Calculated properties

* wurtzite MgTe: DFT-HSE06 unit-cell parameter a 4.579 Å, unit-cell parameter c 7.443 Å [measured: a = 4.53, c = 7.36 Å (wurtzite (B4))]
* TaPd in P4/nmm, Cd at the Ta position, 1 out of 16: MS-PBEl (remark: doubtful: it includes the strain energy of another functional's geometry) substitutional energy 1.01 eV
* Mo2CuAl9 in P312, neutral Cu-on-Mo antisite (next to 12 Al), 36-atom cell, from the pure elements: r²SCAN+rVV10 formation energy E_f 1.59 eV
* Na2MnGeO4 in Pc, Cu substituting for Mn, 1 in 4: DFT-HSE06 (remark: doubtful: the cell isn't fully relaxed) theoretical maximum bandgap in the neighbourhood of the Fermi energy 2.356 eV, theoretical occupied-unoccupied gap 2.356 eV, total magnetization of the cell 16 μ_B, highest spin magnetic moment among all atomic sites 4.253 μ_B
* TiTa2Mo5 in I4/mmm, neutral Mo-site vacancy (next to 8 Mo), cell size N_atoms = 32: DFT-r2SCAN mean outward NN displacement Δr around the defect -0.039 Å, largest host-atom relaxation distance 0.039 Å
* Cu2ZnSnSeTe3 in Cm: PET-OMAD-S (machine-learned potential) incompressibility 54 GPa
* ZrNiGe(10-10) in P63mc, 10.6 Å thick film: DFT-PBEsol WF 4.83 eV
* LuAuSi in P-6m2, (11-20) surface, 8.5 Å film: DFT-r2SCAN N(E) within ~0.2 eV of EF 0.490 states/eV per atom